Calculations on the (001) surface of ZrTiO4 (P2/c) (12.7 Å film) with r²SCAN (remark: doubtful: it includes the strain energy of another functional's geometry) yield a surface energy per unit area of 1.15 J/m2.
With PBE+D3(BJ), we obtain for the (11-20) surface of MgSnN2 (R3m) (3.4 Å film) (remark: doubtful: it includes the strain energy of another functional's geometry) a surface energy per unit area of 1.42 J/m2.
Calculations on the (010) baddeleyite-type hafnium dioxide surface (7.7 Å thick film) with RPBE (remark: doubtful: it includes the strain energy of another functional's geometry) yield a surface energy per unit area of 2.38 J/m2.
With GGA-PBE, we obtain for the (110) surface of L10 IrV (P4/mmm) (11.5 Å film) (remark: doubtful: it includes the strain energy of another functional's geometry) a surface energy per unit area of 2.95 J/m2.
Calculations on the (100) PdPtSi$_{2}$ surface (Pmn2$_{1}$, #31) (5.3 Å thick film) with PET-MAD-S 1.6 (machine-learned potential) yield a surface energy per unit area of 1.51 J/m2.
With PET-OMat-S (machine-learned potential), we obtain for the (110) L10 GaTi surface (P4/mmm, #123) (9.8 Å thick film) a surface energy per unit area of 1.38 J/m2.
Calculations on the (001) surface of AlN (Fm-3m) (8.1 Å film) with PET-OMat-S (machine-learned potential) yield a surface energy per unit area of 1.29 J/m2.
With MACE-MPA-0 (machine-learned potential), we obtain for the (110) thortveitite-type cadmium diarsenate surface (5.6 Å thick film) a surface energy per unit area of 0.45 J/m2.
With SevenNet-l3i5 (machine-learned potential), we obtain for the (11$\bar{2}$0) ordered Sr$_{0.25}$Ca$_{0.75}$O surface (R$\bar{3}$m, #166) (3.4 Å thick film) a surface energy per unit area of 0.99 J/m2.
Calculations on the (100) Ga$_{3}$PSb$_{2}$ surface (I$\bar{4}$m2, #119) (6.3 Å thick film) with GGA-PBE yield a surface energy per unit area of 0.51 J/m2.
Calculations on the (010) surface of Ga6PAs5 (Cm) (6.1 Å film) with PBE+D3(BJ) (remark: doubtful: it includes the strain energy of another functional's geometry) yield a surface energy per unit area of 0.85 J/m2.
With GGA-PBE, we obtain for the (010) calcium acetylide-II surface (8.2 Å thick film) (remark: doubtful: it includes the strain energy of another functional's geometry) a surface energy per unit area of 0.84 J/m2.
With r²SCAN, we obtain for the (001) surface of alpha-Sr2VO4 (I4/mmm) (18.8 Å film) a surface energy per unit area of 0.73 J/m2.
With PET-OMat-S+D3(BJ) (machine-learned potential), we obtain for the (100) β-NaFeO2-type magnesium silicon nitride surface (13.2 Å thick film) a surface energy per unit area of 2.34 J/m2.
Calculations on the (001) surface of MgGeO3 (C2/m) (22.9 Å film) with rigid-ion Morse (force field) yield a surface energy per unit area of 1.34 J/m2.
Calculations on the (110) Al$_{3}$Cu surface (P4/mmm, #123) (7.9 Å thick film) with GGA-PBEsol yield a surface energy per unit area of 1.30 J/m2.
With GGA-PBE, we obtain for the (100) AgLi$_{4}$Cl$_{5}$ surface (I4/mmm, #139) (5.6 Å thick film) a surface energy per unit area of 0.32 J/m2.
Calculations on the (110) face of ZrSiO$_{4}$ (zirconium orthosilicate) (I4$_{1}$/amd, #141) (9.4 Å thick film) with GGA-PBE yield a surface energy per unit area of 1.10 J/m2.
With PBE+D4, we obtain for the (100) surface of In2AsSb (Pmn21) (6.8 Å film) (remark: doubtful: it includes the strain energy of another functional's geometry) a surface energy per unit area of 0.59 J/m2.
Calculations on the (100) VTiSi$_{2}$ surface (Immm, #71) (3.4 Å thick film) with GGA-PBE (remark: doubtful: it includes the strain energy of another functional's geometry) yield a surface energy per unit area of 1.80 J/m2.
Calculations on the (010) ordered Cd$_{0.75}$Zn$_{0.25}$Te surface (Cm, #8) (6.8 Å thick film) with GGA-PBEsol yield a surface energy per unit area of 0.26 J/m2.
With DFT-LDA, we obtain for the (110) zinc-blende ZnS surface (F$\bar{4}$3m, #216) (7.7 Å thick film) (remark: doubtful: it includes the strain energy of another functional's geometry) a surface energy per unit area of 0.62 J/m2.
With GGA-PBE, we obtain for the (0001) surface of ilmenite-type ZnTiO3 (R-3) (9.2 Å film) (remark: doubtful: it includes the strain energy of another functional's geometry) a surface energy per unit area of 0.54 J/m2.
With r²SCAN, we obtain for the (010) MoW$_{2}$Ge$_{2}$Si$_{4}$ surface (Imm2, #44) (19.6 Å thick film) (remark: doubtful: it includes the strain energy of another functional's geometry) a surface energy per unit area of 2.38 J/m2.